Relaxed structures from a DFT study of an Al vacancy near the interface of pseudomorphic Al0.5Ga0.5N on GaN(0001)

They can include metastable forms and reference structures, such as a clean host or a free molecule. Learned potentials proposed many of the starting structures, and made any amorphous part.

A periodic cell (Al39Ga120N160, charge -1), relaxed in r2SCAN:
319
Lattice="12.7344 0 0 0 11.0283 0 0 0 25.6158" pbc="T T T"
N 0.002 1.84 0.735
N 3.174 1.839 0.693
N 6.369 1.836 0.733
N 9.557 1.832 0.695
N 1.59 4.598 0.686
N 4.777 4.586 0.734
N 7.965 4.575 0.698
N 11.147 4.597 0.733
N 0.003 7.356 0.694
N 3.181 7.359 0.736
N 9.571 7.356 0.741
N 1.592 10.112 0.736
N 4.763 10.118 0.693
N 7.973 10.117 0.738
N 11.144 10.107 0.691
N 6.387 7.352 0.907
Ga 4.768 0.919 1.339
Ga 11.14 0.912 1.343
Ga 0.007 3.682 1.349
Ga 3.179 3.676 1.337
Ga 9.552 3.668 1.343
Ga 1.591 6.434 1.338
Ga 4.788 6.437 1.316
Ga 7.967 6.423 1.317
Ga 6.365 9.191 1.308
Ga 12.73 9.188 1.343
Ga 1.596 0.922 1.354
Ga 7.965 0.922 1.35
Ga 6.373 3.678 1.352
Ga 11.154 6.437 1.353
Ga 3.192 9.194 1.353
Ga 9.555 9.191 1.355
N 1.593 0.92 3.312
N 4.772 0.923 3.304
N 7.964 0.924 3.311
N 11.145 0.916 3.306
N 0.005 3.677 3.309
N 3.18 3.675 3.302
N 6.371 3.676 3.313
N 9.557 3.671 3.306
N 1.591 6.433 3.303
N 4.768 6.428 3.31
N 7.98 6.421 3.314
N 11.153 6.433 3.313
N 0 9.19 3.306
N 3.185 9.193 3.313
N 6.367 9.208 3.308
N 9.557 9.192 3.315
Ga 0.001 1.839 3.934
Ga 3.185 1.841 3.936
Ga 6.368 1.838 3.932
Ga 9.555 1.837 3.938
Ga 1.595 4.597 3.935
Ga 4.776 4.595 3.928
Ga 7.965 4.592 3.936
Ga 11.145 4.595 3.934
Ga 9.556 7.35 3.934
Ga 0.005 7.353 3.938
Ga 3.187 7.351 3.929
Ga 6.374 7.353 3.896
Ga 1.593 10.109 3.935
Ga 4.778 10.113 3.934
Ga 7.96 10.111 3.931
Ga 11.146 10.109 3.939
N 0.001 1.839 5.896
N 3.184 1.839 5.897
N 6.368 1.837 5.895
N 9.553 1.837 5.898
N 1.593 4.596 5.896
N 4.776 4.593 5.894
N 7.962 4.592 5.899
N 11.145 4.595 5.896
N 0.003 7.353 5.898
N 3.184 7.353 5.894
N 6.37 7.352 5.879
N 9.556 7.353 5.898
N 1.592 10.11 5.897
N 4.775 10.111 5.897
N 7.962 10.11 5.896
N 11.146 10.11 5.899
Ga 1.593 0.919 6.525
Ga 4.777 0.919 6.524
Ga 7.96 0.918 6.525
Ga 11.144 0.919 6.526
Ga 0.001 3.676 6.525
Ga 3.185 3.677 6.524
Ga 6.368 3.675 6.523
Ga 9.553 3.676 6.526
Ga 1.595 6.434 6.524
Ga 4.781 6.435 6.514
Ga 7.958 6.435 6.515
Ga 11.144 6.433 6.526
Ga 0.002 9.19 6.526
Ga 3.185 9.19 6.523
Ga 6.369 9.186 6.515
Ga 9.552 9.19 6.525
N 1.591 0.919 8.486
N 4.775 0.919 8.483
N 7.959 0.919 8.486
N 11.143 0.919 8.485
N 0 3.676 8.486
N 3.184 3.676 8.483
N 6.367 3.676 8.485
N 9.552 3.676 8.484
N 1.592 6.433 8.483
N 4.776 6.433 8.48
N 7.959 6.433 8.478
N 11.143 6.432 8.487
N 0 9.19 8.485
N 3.183 9.19 8.485
N 6.367 9.189 8.478
N 9.551 9.19 8.486
Ga -0.001 1.837 9.118
Ga 3.185 1.839 9.114
Ga 6.366 1.837 9.116
Ga 9.552 1.838 9.115
Ga 1.593 4.596 9.115
Ga 4.775 4.596 9.114
Ga 7.96 4.596 9.112
Ga 11.142 4.594 9.118
Ga 0.002 7.352 9.115
Ga 3.184 7.351 9.114
Ga 6.369 7.352 9.11
Ga 9.549 7.351 9.115
Ga 1.591 10.108 9.117
Ga 4.778 10.109 9.111
Ga 7.957 10.107 9.114
Ga 11.143 10.109 9.115
N 3.185 1.839 11.07
N 6.364 1.836 11.075
N 9.552 1.839 11.071
N 12.731 1.836 11.077
N 1.593 4.596 11.071
N 4.772 4.594 11.074
N 7.96 4.596 11.069
N 11.139 4.593 11.077
N 0.001 7.353 11.071
N 3.18 7.35 11.074
N 6.368 7.353 11.068
N 9.547 7.35 11.075
N 1.589 10.107 11.076
N 4.777 10.11 11.068
N 7.955 10.107 11.074
N 11.144 10.11 11.071
Ga 1.592 0.92 11.704
Ga 4.772 0.917 11.713
Ga 7.959 0.919 11.703
Ga 11.139 0.918 11.715
Ga 0 3.676 11.704
Ga 3.181 3.675 11.714
Ga 6.367 3.677 11.702
Ga 9.547 3.675 11.714
Ga 1.589 6.432 11.714
Ga 4.776 6.434 11.702
Ga 7.956 6.431 11.713
Ga 11.142 6.434 11.703
Ga 3.184 9.19 11.702
Ga 6.364 9.188 11.712
Ga 9.55 9.19 11.703
Ga 12.731 9.189 11.714
N 1.621 0.938 13.655
N 4.742 0.9 13.677
N 7.989 0.937 13.654
N 11.11 0.901 13.68
N 0.029 3.694 13.656
N 3.151 3.658 13.679
N 6.397 3.694 13.654
N 9.518 3.658 13.679
N 1.559 6.415 13.679
N 7.926 6.415 13.677
N 4.805 6.451 13.653
N 11.172 6.451 13.655
N 3.213 9.208 13.654
N 6.334 9.171 13.677
N 9.581 9.208 13.655
N 12.701 9.172 13.679
Ga -0.001 1.839 14.277
Al 3.182 1.838 14.263
Ga 6.367 1.838 14.274
Al 9.549 1.838 14.264
Al 1.59 4.595 14.263
Ga 4.775 4.596 14.276
Al 7.957 4.595 14.263
Ga 11.142 4.596 14.277
Ga 3.184 7.352 14.275
Al 6.366 7.352 14.262
Ga 9.55 7.352 14.276
Al 12.732 7.352 14.263
Ga 1.591 10.11 14.275
Al 4.774 10.109 14.262
Ga 7.958 10.11 14.276
Al 11.141 10.109 14.263
N 3.148 1.818 16.155
N 9.515 1.818 16.156
N 0.027 1.856 16.233
N 6.395 1.854 16.228
N 1.555 4.575 16.155
N 4.803 4.612 16.23
N 7.924 4.576 16.154
N 11.17 4.612 16.231
N 6.332 7.332 16.153
N 12.698 7.333 16.155
N 3.211 7.369 16.229
N 9.578 7.369 16.23
N 1.617 10.127 16.229
N 4.741 10.09 16.153
N 7.986 10.126 16.23
N 11.107 10.09 16.155
Al 1.594 0.922 16.802
Ga 4.765 0.914 16.807
Al 7.96 0.921 16.802
Ga 11.131 0.914 16.808
Al 0.002 3.679 16.804
Ga 3.172 3.671 16.806
Al 6.37 3.677 16.799
Ga 9.54 3.671 16.808
Ga 1.58 6.428 16.805
Al 4.779 6.436 16.802
Ga 7.947 6.428 16.808
Al 11.144 6.436 16.802
Al 3.185 9.194 16.797
Ga 6.356 9.184 16.808
Al 9.553 9.192 16.801
Ga 12.723 9.185 16.807
N 1.622 0.94 18.692
N 7.99 0.939 18.69
N 0.031 3.697 18.694
N 6.401 3.692 18.685
N 4.809 6.454 18.69
N 11.174 6.452 18.691
N 3.213 9.214 18.681
N 9.584 9.211 18.687
N 4.74 0.902 18.759
N 11.107 0.9 18.763
N 3.146 3.657 18.758
N 9.516 3.657 18.761
N 1.554 6.414 18.757
N 7.923 6.414 18.759
N 6.332 9.17 18.759
N 12.699 9.172 18.761
Ga 0.004 1.843 19.341
Al 3.176 1.836 19.339
Ga 6.372 1.841 19.344
Al 9.541 1.834 19.34
Al 1.585 4.594 19.34
Ga 4.782 4.596 19.333
Al 7.949 4.591 19.338
Ga 11.145 4.601 19.344
Al 6.362 7.349 19.344
Al 12.725 7.349 19.337
Ga 3.186 7.361 19.33
Ga 9.554 7.357 19.342
Ga 1.597 10.114 19.34
Al 4.766 10.106 19.335
Ga 7.964 10.112 19.341
Al 11.133 10.105 19.338
N 3.141 1.819 21.225
N 9.512 1.815 21.226
N 1.554 4.578 21.228
N 7.916 4.566 21.218
N 6.329 7.331 21.232
N 12.694 7.333 21.224
N 4.725 10.089 21.213
N 11.105 10.09 21.226
N 6.394 1.848 21.299
N 0.026 1.86 21.298
N 4.807 4.601 21.277
N 11.168 4.614 21.3
N 3.201 7.382 21.273
N 9.582 7.376 21.288
N 1.615 10.131 21.296
N 7.995 10.125 21.285
Al 1.593 0.925 21.871
Ga 4.759 0.905 21.876
Al 7.959 0.912 21.877
Ga 11.128 0.914 21.871
Al 0.002 3.684 21.873
Ga 3.177 3.675 21.876
Al 6.369 3.676 21.872
Ga 9.529 3.672 21.877
Ga 1.585 6.435 21.874
Al 4.77 6.435 21.866
Ga 7.934 6.431 21.905
Al 11.139 6.44 21.875
Al 3.185 9.195 21.868
Ga 6.35 9.174 21.898
Al 9.55 9.191 21.871
Ga 12.721 9.184 21.87
N 4.587 6.335 23.685
N 1.616 0.939 23.766
N 4.71 0.929 23.831
N 11.115 0.891 23.829
N 8.009 0.955 23.768
N 3.128 3.642 23.828
N 9.533 3.625 23.831
N 0.034 3.697 23.767
N 6.401 3.685 23.765
N 8.15 6.275 23.777
N 1.532 6.42 23.827
N 11.204 6.456 23.767
N 3.204 9.221 23.762
N 9.593 9.213 23.765
N 12.697 9.174 23.829
N 6.319 9.426 23.764
Ga 0.002 1.843 24.394
Al 3.163 1.843 24.407
Ga 6.366 1.83 24.389
Al 9.558 1.822 24.41
Al 1.589 4.602 24.398
Ga 4.786 4.603 24.395
Al 7.961 4.563 24.415
Ga 11.142 4.602 24.39
Ga 3.196 7.367 24.398
Ga 9.553 7.359 24.404
Al 12.731 7.36 24.41
Ga 1.591 10.114 24.395
Al 4.752 10.127 24.408
Ga 7.96 10.101 24.399
Al 11.138 10.104 24.405

A periodic cell (Al39Ga120N160, charge +1), relaxed in r2SCAN:
319
Lattice="12.7344 0 0 0 11.0283 0 0 0 25.6158" pbc="T T T"
N 6.472 7.411 0.474
N 0.008 1.838 0.718
N 3.177 1.838 0.67
N 6.368 1.848 0.716
N 9.565 1.838 0.674
N 1.589 4.597 0.667
N 4.78 4.608 0.681
N 7.96 4.583 0.678
N 11.149 4.603 0.718
N 0.012 7.363 0.669
N 3.205 7.351 0.68
N 9.582 7.372 0.722
N 1.607 10.105 0.716
N 4.768 10.118 0.676
N 7.99 10.13 0.721
N 11.153 10.111 0.677
Ga 1.595 0.916 1.34
Ga 4.761 0.947 1.33
Ga 11.151 0.915 1.333
Ga 7.981 0.958 1.34
Ga 0.005 3.674 1.339
Ga 3.158 3.658 1.315
Ga 6.37 3.681 1.334
Ga 9.574 3.656 1.331
Ga 1.571 6.428 1.315
Ga 11.185 6.437 1.341
Ga 0.005 9.195 1.332
Ga 3.19 9.192 1.336
Ga 4.582 6.319 1.428
Ga 8.147 6.334 1.375
Ga 9.579 9.208 1.354
Ga 6.376 9.402 1.375
N 1.599 0.922 3.294
N 4.777 0.92 3.286
N 7.965 0.926 3.294
N 11.146 0.921 3.291
N 0.008 3.68 3.293
N 3.191 3.682 3.276
N 6.369 3.682 3.288
N 9.553 3.679 3.289
N 1.603 6.436 3.276
N 4.787 6.438 3.303
N 7.963 6.437 3.278
N 11.153 6.437 3.295
N 0.005 9.191 3.289
N 3.191 9.188 3.289
N 6.372 9.191 3.277
N 9.561 9.197 3.303
Ga 0.005 1.841 3.93
Ga 3.185 1.841 3.933
Ga 6.37 1.838 3.931
Ga 9.561 1.841 3.938
Ga 1.596 4.598 3.93
Ga 4.781 4.574 3.95
Ga 7.962 4.582 3.941
Ga 11.15 4.596 3.932
Ga 0.01 7.357 3.934
Ga 6.382 7.36 3.934
Ga 9.573 7.365 3.941
Ga 1.593 10.114 3.93
Ga 4.766 10.117 3.941
Ga 7.98 10.121 3.941
Ga 11.156 10.117 3.939
Ga 3.17 7.368 3.95
N 0.004 1.839 5.884
N 3.188 1.841 5.883
N 6.37 1.841 5.882
N 9.554 1.84 5.887
N 1.597 4.598 5.881
N 4.778 4.597 5.888
N 7.961 4.598 5.884
N 11.146 4.597 5.884
N 0.006 7.353 5.884
N 3.188 7.353 5.889
N 6.372 7.355 5.873
N 9.553 7.353 5.885
N 1.597 10.11 5.883
N 4.78 10.11 5.884
N 7.961 10.111 5.885
N 11.148 10.111 5.889
Ga 1.594 0.92 6.526
Ga 4.778 0.923 6.527
Ga 7.962 0.923 6.529
Ga 11.147 0.921 6.528
Ga 0.003 3.676 6.525
Ga 3.183 3.677 6.53
Ga 6.371 3.675 6.532
Ga 9.556 3.677 6.528
Ga 1.593 6.432 6.531
Ga 4.78 6.435 6.531
Ga 7.964 6.434 6.529
Ga 11.148 6.433 6.528
Ga 0.005 9.192 6.528
Ga 3.185 9.194 6.532
Ga 6.371 9.193 6.529
Ga 9.556 9.193 6.53
N 1.593 0.919 8.479
N 4.777 0.919 8.476
N 7.959 0.919 8.48
N 11.143 0.92 8.478
N 0.001 3.677 8.478
N 3.185 3.677 8.478
N 6.368 3.676 8.481
N 9.551 3.677 8.477
N 1.594 6.433 8.478
N 4.777 6.434 8.479
N 7.959 6.434 8.476
N 11.143 6.434 8.479
N 0.002 9.19 8.477
N 3.185 9.19 8.481
N 6.368 9.189 8.476
N 9.551 9.19 8.48
Ga 0 1.838 9.12
Ga 3.185 1.838 9.118
Ga 6.367 1.837 9.122
Ga 9.553 1.839 9.118
Ga 1.593 4.595 9.12
Ga 4.775 4.594 9.122
Ga 7.961 4.596 9.119
Ga 11.142 4.594 9.12
Ga 0.002 7.353 9.119
Ga 3.183 7.352 9.122
Ga 6.37 7.353 9.121
Ga 9.551 7.352 9.121
Ga 1.591 10.109 9.121
Ga 4.777 10.11 9.119
Ga 7.959 10.109 9.121
Ga 11.145 10.11 9.118
N 3.185 1.838 11.069
N 6.363 1.836 11.075
N 9.551 1.838 11.068
N 12.731 1.835 11.073
N 1.593 4.595 11.07
N 4.772 4.593 11.075
N 7.959 4.596 11.069
N 11.138 4.593 11.073
N 3.18 7.349 11.075
N 9.546 7.349 11.074
N 0.001 7.352 11.069
N 6.368 7.352 11.07
N 1.589 10.106 11.075
N 4.777 10.109 11.069
N 7.955 10.107 11.074
N 11.143 10.109 11.068
Ga 1.591 0.919 11.706
Ga 4.772 0.916 11.718
Ga 7.959 0.918 11.707
Ga 11.139 0.917 11.716
Ga -0.001 3.675 11.706
Ga 3.18 3.674 11.718
Ga 6.367 3.676 11.708
Ga 9.547 3.674 11.717
Ga 1.588 6.431 11.717
Ga 4.775 6.433 11.708
Ga 7.955 6.431 11.718
Ga 11.142 6.433 11.706
Ga 3.184 9.19 11.707
Ga 6.364 9.188 11.718
Ga 9.55 9.19 11.706
Ga 12.73 9.188 11.716
N 1.62 0.935 13.656
N 4.741 0.898 13.681
N 7.987 0.935 13.657
N 11.107 0.899 13.68
N 0.027 3.692 13.656
N 3.15 3.656 13.682
N 6.395 3.693 13.658
N 9.515 3.656 13.68
N 1.557 6.413 13.681
N 4.804 6.449 13.659
N 7.924 6.413 13.681
N 11.169 6.449 13.656
N 3.213 9.206 13.658
N 6.333 9.169 13.681
N 9.578 9.206 13.657
N 12.7 9.17 13.68
Al 3.181 1.835 14.264
Ga 6.365 1.836 14.277
Al 9.547 1.836 14.264
Ga 12.731 1.836 14.275
Al 1.587 4.592 14.263
Ga 4.773 4.594 14.278
Al 7.955 4.594 14.266
Ga 11.139 4.594 14.276
Ga 3.182 7.35 14.278
Al 6.364 7.35 14.266
Ga 9.547 7.351 14.277
Al 12.73 7.35 14.263
Ga 1.589 10.107 14.275
Al 4.773 10.106 14.266
Ga 7.956 10.108 14.278
Al 11.138 10.107 14.263
N 3.146 1.814 16.159
N 9.511 1.816 16.159
N 0.024 1.851 16.232
N 6.392 1.852 16.235
N 1.552 4.572 16.158
N 4.8 4.61 16.239
N 7.92 4.575 16.161
N 11.165 4.609 16.233
N 6.328 7.33 16.162
N 12.694 7.33 16.158
N 3.209 7.365 16.238
N 9.573 7.366 16.235
N 1.617 10.122 16.233
N 4.74 10.086 16.161
N 7.982 10.123 16.236
N 11.104 10.087 16.157
Al 1.59 0.917 16.797
Ga 4.764 0.91 16.805
Al 7.958 0.918 16.801
Ga 11.128 0.911 16.802
Ga 3.168 3.666 16.799
Al 6.368 3.675 16.799
Ga 9.536 3.669 16.804
Al 12.73 3.674 16.796
Ga 1.576 6.424 16.798
Al 4.777 6.434 16.802
Ga 7.944 6.427 16.81
Al 11.138 6.433 16.799
Al 3.184 9.191 16.797
Ga 6.356 9.18 16.81
Al 9.549 9.19 16.8
Ga 12.72 9.183 16.801
N 1.62 0.933 18.692
N 7.986 0.935 18.696
N 0.024 3.691 18.691
N 6.395 3.692 18.696
N 4.804 6.449 18.706
N 11.167 6.45 18.692
N 3.214 9.206 18.694
N 9.579 9.208 18.693
N 4.739 0.894 18.765
N 11.103 0.897 18.761
N 3.142 3.65 18.762
N 9.508 3.656 18.764
N 1.55 6.409 18.761
N 7.915 6.415 18.772
N 6.331 9.162 18.773
N 12.697 9.169 18.761
Ga 0 1.837 19.328
Al 3.172 1.826 19.326
Ga 6.369 1.837 19.335
Al 9.539 1.833 19.33
Al 1.575 4.585 19.323
Ga 4.773 4.586 19.314
Al 7.947 4.593 19.338
Ga 11.139 4.597 19.331
Al 12.718 7.347 19.325
Ga 3.176 7.354 19.312
Ga 9.549 7.355 19.339
Ga 1.593 10.108 19.329
Al 4.769 10.1 19.337
Ga 7.961 10.109 19.34
Al 11.131 10.103 19.328
Al 6.358 7.347 19.351
N 3.14 1.808 21.22
N 9.51 1.815 21.222
N 1.541 4.566 21.216
N 7.909 4.574 21.227
N 12.689 7.329 21.217
N 4.735 10.079 21.226
N 11.106 10.086 21.222
N 0.027 1.848 21.292
N 6.388 1.857 21.302
N 4.786 4.601 21.296
N 11.163 4.611 21.294
N 6.303 7.316 21.27
N 3.196 7.359 21.294
N 9.57 7.373 21.296
N 1.623 10.116 21.296
N 7.987 10.123 21.297
Al 4.745 6.415 21.782
Al 1.59 0.91 21.856
Ga 4.76 0.903 21.858
Al 7.957 0.92 21.863
Ga 11.127 0.91 21.854
Ga 3.147 3.653 21.851
Al 6.366 3.681 21.862
Ga 9.529 3.67 21.859
Al 12.723 3.67 21.855
Ga 1.555 6.414 21.851
Ga 7.936 6.431 21.916
Al 11.134 6.436 21.86
Al 3.191 9.186 21.859
Ga 6.356 9.174 21.915
Al 9.551 9.193 21.86
Ga 12.72 9.181 21.852
N 1.63 0.918 23.756
N 4.719 0.916 23.822
N 11.113 0.893 23.818
N 7.997 0.979 23.761
N 3.12 3.65 23.811
N 9.521 3.641 23.823
N 0.024 3.684 23.753
N 6.362 3.745 23.762
N 8.073 6.34 23.816
N 1.549 6.399 23.811
N 11.206 6.458 23.757
N 3.246 9.153 23.759
N 9.6 9.224 23.762
N 12.709 9.168 23.817
N 6.345 9.341 23.814
Ga 4.716 4.707 24.306
Ga 3.263 7.243 24.305
Ga 0.005 1.829 24.374
Al 3.17 1.839 24.38
Al 9.558 1.837 24.382
Ga 6.353 1.859 24.366
Al 1.567 4.585 24.376
Al 7.959 4.59 24.379
Ga 11.139 4.604 24.368
Al 0.009 7.354 24.379
Ga 9.567 7.365 24.363
Ga 1.612 10.082 24.373
Al 4.774 10.115 24.378
Ga 7.973 10.13 24.362
Al 11.15 10.108 24.386
N 6.329 7.33 24.91

A periodic cell (Al39Ga120N160, charge -1, net moment 2 μB), relaxed in r2SCAN:
319
Lattice="12.7344 0 0 0 11.0283 0 0 0 25.6158" pbc="T T T"
N 0.001 1.842 0.734
N 3.171 1.842 0.692
N 6.369 1.835 0.732
N 9.559 1.831 0.693
N 1.59 4.6 0.687
N 4.777 4.582 0.739
N 7.965 4.569 0.692
N 11.147 4.599 0.731
N 0.002 7.357 0.69
N 3.175 7.363 0.74
N 9.568 7.358 0.733
N 1.59 10.114 0.735
N 4.755 10.126 0.693
N 7.973 10.118 0.734
N 11.143 10.107 0.689
N 6.364 7.35 0.943
Ga 4.765 0.926 1.337
Ga 7.968 0.923 1.345
Ga 11.14 0.911 1.34
Ga 0.004 3.682 1.346
Ga 3.171 3.672 1.341
Ga 9.555 3.665 1.336
Ga 1.58 6.434 1.341
Ga 4.747 6.416 1.341
Ga 7.99 6.407 1.301
Ga 11.151 6.439 1.345
Ga 6.36 9.229 1.302
Ga 9.553 9.191 1.346
Ga 12.728 9.19 1.34
Ga 1.593 0.924 1.353
Ga 6.38 3.673 1.352
Ga 3.188 9.203 1.357
N 1.592 0.921 3.312
N 4.771 0.923 3.304
N 7.962 0.923 3.309
N 11.143 0.917 3.304
N 0.003 3.678 3.308
N 3.179 3.675 3.304
N 6.369 3.676 3.312
N 9.554 3.672 3.303
N 1.588 6.433 3.304
N 4.765 6.428 3.313
N 7.967 6.425 3.296
N 11.148 6.434 3.308
N 3.183 9.193 3.315
N 6.364 9.202 3.296
N 9.554 9.192 3.31
N 12.733 9.19 3.304
Ga 3.183 1.839 3.938
Ga 6.367 1.837 3.931
Ga 9.553 1.838 3.935
Ga 12.733 1.839 3.933
Ga 1.591 4.597 3.937
Ga 4.774 4.591 3.933
Ga 7.963 4.594 3.931
Ga 11.143 4.596 3.93
Ga -0.001 7.354 3.937
Ga 3.18 7.354 3.935
Ga 6.371 7.355 3.907
Ga 9.551 7.351 3.926
Ga 1.589 10.11 3.935
Ga 4.776 10.113 3.933
Ga 7.958 10.11 3.926
Ga 11.142 10.109 3.936
N -0.001 1.839 5.895
N 3.183 1.839 5.897
N 6.367 1.837 5.894
N 9.551 1.838 5.896
N 1.591 4.596 5.897
N 4.775 4.594 5.895
N 7.96 4.594 5.894
N 11.143 4.595 5.894
N 0 7.353 5.897
N 3.182 7.353 5.896
N 6.367 7.353 5.88
N 9.551 7.352 5.891
N 1.59 10.11 5.896
N 4.774 10.111 5.895
N 7.959 10.11 5.891
N 11.143 10.11 5.897
Ga 1.59 0.92 6.526
Ga 4.775 0.919 6.524
Ga 7.958 0.918 6.523
Ga 11.142 0.919 6.525
Ga 3.183 3.677 6.526
Ga 6.367 3.676 6.523
Ga 9.551 3.676 6.523
Ga 12.733 3.677 6.525
Ga 1.591 6.434 6.526
Ga 4.778 6.435 6.518
Ga 7.957 6.435 6.516
Ga 11.141 6.433 6.524
Ga -0.001 9.191 6.526
Ga 3.183 9.191 6.524
Ga 6.367 9.188 6.517
Ga 9.549 9.19 6.522
N 1.59 0.919 8.486
N 4.774 0.919 8.482
N 7.958 0.919 8.484
N 11.142 0.919 8.483
N -0.001 3.676 8.486
N 3.183 3.676 8.483
N 6.366 3.676 8.484
N 9.55 3.676 8.482
N 1.591 6.433 8.483
N 4.775 6.433 8.481
N 7.958 6.434 8.477
N 11.141 6.433 8.484
N -0.001 9.19 8.484
N 3.182 9.19 8.485
N 6.366 9.19 8.478
N 9.55 9.19 8.483
Ga 3.184 1.839 9.115
Ga 6.365 1.837 9.116
Ga 9.551 1.839 9.114
Ga 12.732 1.837 9.118
Ga 1.592 4.596 9.116
Ga 4.774 4.595 9.115
Ga 7.959 4.596 9.112
Ga 11.14 4.595 9.117
Ga 0 7.353 9.115
Ga 3.183 7.351 9.116
Ga 6.368 7.353 9.111
Ga 9.548 7.351 9.114
Ga 1.59 10.108 9.118
Ga 4.777 10.109 9.113
Ga 7.956 10.108 9.114
Ga 11.142 10.11 9.114
N 3.185 1.839 11.07
N 6.364 1.837 11.075
N 9.552 1.839 11.069
N 12.731 1.837 11.076
N 1.593 4.596 11.071
N 4.772 4.594 11.074
N 7.96 4.596 11.068
N 11.139 4.593 11.075
N 0.001 7.353 11.07
N 3.18 7.35 11.074
N 6.368 7.353 11.067
N 9.547 7.35 11.073
N 1.588 10.108 11.076
N 4.777 10.11 11.068
N 7.955 10.107 11.073
N 11.143 10.11 11.069
Ga 1.592 0.92 11.704
Ga 4.772 0.917 11.714
Ga 7.959 0.919 11.703
Ga 11.139 0.918 11.715
Ga 0 3.677 11.704
Ga 3.181 3.675 11.715
Ga 6.367 3.677 11.703
Ga 9.547 3.675 11.714
Ga 1.589 6.432 11.715
Ga 4.776 6.434 11.703
Ga 7.956 6.432 11.713
Ga 11.142 6.434 11.704
Ga 3.184 9.191 11.704
Ga 6.364 9.188 11.713
Ga 9.55 9.191 11.703
Ga 12.731 9.189 11.714
N 1.622 0.938 13.655
N 4.743 0.901 13.677
N 7.99 0.937 13.653
N 11.111 0.901 13.678
N 0.031 3.694 13.655
N 3.151 3.658 13.679
N 6.398 3.695 13.654
N 9.519 3.658 13.678
N 1.56 6.415 13.679
N 7.927 6.415 13.677
N 4.806 6.451 13.654
N 11.173 6.451 13.654
N 3.214 9.208 13.655
N 6.335 9.172 13.677
N 9.582 9.208 13.653
N 12.702 9.172 13.678
Ga 0 1.839 14.278
Al 3.183 1.838 14.264
Ga 6.368 1.838 14.275
Al 9.55 1.838 14.264
Al 1.591 4.595 14.264
Ga 4.776 4.596 14.277
Al 7.958 4.595 14.263
Ga 11.143 4.596 14.277
Al -0.001 7.352 14.264
Ga 3.185 7.353 14.277
Al 6.367 7.352 14.263
Ga 9.551 7.353 14.276
Ga 1.592 10.11 14.276
Al 4.775 10.109 14.263
Ga 7.959 10.11 14.276
Al 11.141 10.109 14.264
N 3.149 1.818 16.155
N 9.517 1.818 16.155
N 0.029 1.856 16.232
N 6.396 1.854 16.228
N 1.557 4.575 16.156
N 4.804 4.612 16.231
N 7.925 4.576 16.154
N 11.171 4.612 16.231
N 6.333 7.332 16.153
N 12.7 7.333 16.155
N 3.213 7.369 16.231
N 9.579 7.369 16.229
N 1.62 10.127 16.23
N 4.742 10.09 16.154
N 7.988 10.126 16.228
N 11.109 10.09 16.154
Al 1.595 0.922 16.803
Ga 4.767 0.914 16.808
Al 7.962 0.92 16.803
Ga 11.132 0.914 16.809
Al 0.003 3.679 16.805
Ga 3.174 3.671 16.807
Al 6.372 3.677 16.801
Ga 9.541 3.671 16.809
Ga 1.582 6.428 16.807
Al 4.782 6.437 16.805
Ga 7.949 6.428 16.81
Al 11.145 6.436 16.803
Al 3.188 9.194 16.799
Ga 6.359 9.184 16.81
Al 9.554 9.192 16.802
Ga 12.724 9.186 16.808
N 1.625 0.94 18.692
N 7.993 0.939 18.689
N 0.034 3.697 18.694
N 6.402 3.692 18.686
N 4.812 6.454 18.694
N 11.177 6.452 18.69
N 3.216 9.213 18.685
N 9.586 9.211 18.686
N 4.742 0.9 18.759
N 11.11 0.9 18.762
N 3.148 3.657 18.76
N 9.519 3.657 18.76
N 1.557 6.414 18.759
N 7.926 6.414 18.759
N 6.335 9.171 18.758
N 12.701 9.172 18.761
Ga 0.005 1.843 19.341
Al 3.179 1.834 19.339
Ga 6.376 1.839 19.345
Al 9.543 1.835 19.34
Al 1.586 4.593 19.339
Ga 4.786 4.595 19.332
Al 7.952 4.592 19.342
Ga 11.146 4.601 19.345
Al 12.726 7.349 19.338
Ga 3.189 7.361 19.332
Al 6.369 7.353 19.35
Ga 9.555 7.357 19.347
Ga 1.599 10.114 19.34
Al 4.771 10.105 19.341
Ga 7.966 10.111 19.348
Al 11.134 10.105 19.339
N 3.144 1.819 21.225
N 9.516 1.815 21.225
N 1.557 4.579 21.229
N 7.918 4.563 21.217
N 6.336 7.333 21.234
N 12.699 7.333 21.224
N 4.729 10.088 21.216
N 11.109 10.09 21.226
N 6.396 1.847 21.299
N 0.029 1.86 21.298
N 4.809 4.604 21.283
N 11.171 4.615 21.3
N 3.21 7.377 21.283
N 9.585 7.376 21.287
N 1.619 10.13 21.297
N 7.997 10.124 21.288
Al 4.791 6.441 21.834
Al 1.595 0.925 21.869
Ga 4.764 0.902 21.879
Al 7.965 0.91 21.88
Ga 11.129 0.913 21.87
Al 0.002 3.684 21.873
Ga 3.178 3.672 21.87
Al 6.377 3.674 21.87
Ga 9.532 3.671 21.88
Ga 1.585 6.435 21.87
Ga 7.941 6.428 21.932
Al 11.139 6.441 21.878
Al 3.191 9.198 21.868
Ga 6.356 9.175 21.934
Al 9.55 9.189 21.873
Ga 12.722 9.185 21.87
N 4.573 6.316 23.69
N 1.618 0.944 23.765
N 4.709 0.937 23.833
N 11.12 0.888 23.829
N 8.016 0.956 23.768
N 9.545 3.617 23.833
N 0.039 3.7 23.767
N 3.135 3.653 23.829
N 6.408 3.68 23.765
N 8.106 6.286 23.793
N 1.549 6.423 23.829
N 11.209 6.459 23.766
N 3.206 9.226 23.764
N 9.594 9.212 23.765
N 12.701 9.174 23.829
N 6.313 9.384 23.795
Ga 0 1.846 24.391
Al 3.165 1.845 24.404
Ga 6.377 1.821 24.383
Al 9.561 1.822 24.404
Al 1.589 4.604 24.399
Ga 4.799 4.556 24.408
Al 7.976 4.578 24.397
Ga 11.14 4.608 24.383
Ga 9.532 7.345 24.381
Ga 3.169 7.393 24.41
Al 12.73 7.357 24.402
Ga 1.59 10.12 24.393
Al 4.773 10.129 24.398
Ga 7.944 10.092 24.381
Al 11.135 10.099 24.401
